The Si_Al–H_i center in alpha-Al2O3 (space group #167) (total magnetic moment 1 μB for q = -1 and 0 μB for q = -2, metastable configuration at q = -1) was studied in DFT (r2SCAN) (remark: it has rearranged away from the named sites; such values missed their lab check), where its E(q = -1, Req of q = -2) − E(q = -1, Req of q = -1) equals 2.13 eV, its electron–phonon coupling strength (Huang–Rhys factor) in charge state -1, from the geometry of charge state -2 equals 35, its effective vibrational energy ħΩ of the charge -1 state along the -1/-2 configuration coordinate equals 56 meV, its E(q = -2, Req of q = -1) − E(q = -2, Req of q = -2) equals 2.00 eV, its electron–phonon coupling strength (Huang–Rhys factor) in charge state -2, from the geometry of charge state -1 equals 29 and its effective vibrational energy ħΩ of the charge -2 state along the -1/-2 configuration coordinate equals 62 meV.

Se on O's site in bixbyite In2O3 (space group Ia-3) (net spin 1 μB at charge +5 and 0 μB at charge +4) was studied in DD-r2SCAN (remark: it has rearranged away from the named sites; one charge is never the lowest (negative U); an unsure charge correction; such values missed their lab check), where its E(q = +5, Req of q = +4) − E(q = +5, Req of q = +5) equals 0.97 eV, its electron–phonon coupling strength (Huang–Rhys factor) in charge state +5, from the geometry of charge state +4 equals 36, its effective vibrational energy ħΩ of the charge +5 state along the +5/+4 configuration coordinate equals 23 meV, its E(q = +4, Req of q = +5) − E(q = +4, Req of q = +4) equals 1.05 eV, its electron–phonon coupling strength (Huang–Rhys factor) in charge state +4, from the geometry of charge state +5 equals 40 and its effective vibrational energy ħΩ of the charge +4 state along the +5/+4 configuration coordinate equals 22 meV.

Within DFT (r2SCAN), Cr_Zn in zinc-blende ZnS (spin magnetic moments of 3 and 4 μB in charge states +1 and 0, respectively) (remark: such values missed their lab check) is found to have an E(q = +1, Req of q = 0) − E(q = +1, Req of q = +1) of 0.38 eV, an electron–phonon coupling strength (Huang–Rhys factor) in charge state +1, from the geometry of charge state 0 of 16, an effective vibrational energy ħΩ of the charge +1 state along the +1/0 configuration coordinate of 21 meV, an E(q = 0, Req of q = +1) − E(q = 0, Req of q = 0) of 0.40 eV, an electron–phonon coupling strength (Huang–Rhys factor) in charge state 0, from the geometry of charge state +1 of 17 and an effective vibrational energy ħΩ of the charge 0 state along the +1/0 configuration coordinate of 21 meV.

The N_i–O_i center in Si (spin magnetic moments of 0 and 1 μB in charge states +1 and 0, respectively) was studied in DD-r2SCAN (remark: one charge is never the lowest (negative U); from an extrapolated curve; such values missed their lab check), where its E(q = 0, Req of q = +1) − E(q = 0, Req of q = 0) equals 0.39 eV.